First-principles data

| crystal | symmetry | case | expt. | method | result |
|---|---|---|---|---|---|
| triclinic VLi₂Te₂O₉ | P1̄, #2 | - | - | r2SCAN+U | mass per unit volume 4.59 g cm⁻³; energy relative to competing phases 22 meV atom⁻¹ |
| VFe2 | I4/mmm | - | - | DFT (r2SCAN) | mass per unit volume 7.33 g cm⁻³; energy relative to competing phases -27 meV atom⁻¹; atomisation energy per atom 4.79 eV atom⁻¹; DOS at the Fermi level 0.41 per eV per atom |
| orthorhombic AgSH | P2₁2₁2₁, #19 | - | - | DFT (r2SCAN) | mass per unit volume 4.24 g cm⁻³; energy relative to competing phases 7 meV atom⁻¹; atomisation energy per atom 2.85 eV atom⁻¹ |
| triclinic C₂N₂S₂ClF₃ | P1̄, #2 | - | - | r2SCAN+D4 | mass per unit volume 2.11 g cm⁻³; energy relative to competing phases 210 meV atom⁻¹ |
| hexagonal Ga₂Mg₃Y₃Si | P6̄, #174 | - | - | DFT (r2SCAN) | mass per unit volume 4.23 g cm⁻³; atomisation energy per atom 3.68 eV atom⁻¹; DOS at the Fermi level 0.45 per eV per atom |
| orthorhombic NiK₂O₂ | Immm, #71 | no spin | - | r2SCAN+rVV10 | mass per unit volume 3.66 g cm⁻³; atomisation energy per atom 3.79 eV atom⁻¹ |
| orthorhombic CuYCsSe₃ | Cmcm, #63 | - | - | r2SCAN+rVV10 | mass per unit volume 5.05 g cm⁻³; energy relative to competing phases 37 meV atom⁻¹; atomisation energy per atom 4.29 eV atom⁻¹; DOS at the Fermi level 0.59 per eV per atom |
| tetragonal ReOs₂S₄Cl₃ | I4/m, #87 | - | - | DFT (PBE) | mass per unit volume 4.10 g cm⁻³; energy relative to competing phases -28 meV atom⁻¹; atomisation energy per atom 4.66 eV atom⁻¹ |
| NaInCr2O8·2H2O | C2/m | - | - | DFT (r2SCAN) | mass per unit volume 3.30 g cm⁻³; energy relative to competing phases -17 meV atom⁻¹; atomisation energy per atom 4.29 eV atom⁻¹ |
| tetragonal TiIn₃Cl₂F₄ | P4/mmm, #123 | - | - | r2SCAN+U | mass per unit volume 4.19 g cm⁻³; energy relative to competing phases 67 meV atom⁻¹ |
| rhombohedral CsGeI₃ | - | - | - | r2SCAN+rVV10 | mass per unit volume 4.63 g cm⁻³; energy relative to competing phases -14 meV atom⁻¹; atomisation energy per atom 2.77 eV atom⁻¹ |
| cubic CdAgSr₂ | Fm3̄m, #225 | - | - | DFT (r2SCAN) | mass per unit volume 5.24 g cm⁻³; energy relative to competing phases 56 meV atom⁻¹; atomisation energy per atom 2.14 eV atom⁻¹; DOS at the Fermi level 0.83 per eV per atom |
| cubic RuAsSe | P2₁3, #198 | - | RuAsSe (arsenopyrite type, P21/c): density = 8.11 g/cm³ (298 K, X-ray density) | DFT (r2SCAN) | mass per unit volume 7.86 g cm⁻³; atomisation energy per atom 4.17 eV atom⁻¹; DOS at the Fermi level 0.82 per eV per atom |
| orthorhombic MoTaTe₄ | Pmn2₁, #31 | - | - | r2SCAN+rVV10 | mass per unit volume 8.37 g cm⁻³; energy relative to competing phases 6 meV atom⁻¹; atomisation energy per atom 4.42 eV atom⁻¹; DOS at the Fermi level 0.38 per eV per atom |
| monoclinic LuRb₃Cl₆ | P2₁/c, #14 | - | - | DFT (PBE) | mass per unit volume 3.05 g cm⁻³; energy relative to competing phases -21 meV atom⁻¹; atomisation energy per atom 3.67 eV atom⁻¹ |
| K2TiSe3 | Cmc21 | - | - | DFT (PBE) | mass per unit volume 3.23 g cm⁻³; atomisation energy per atom 3.73 eV atom⁻¹ |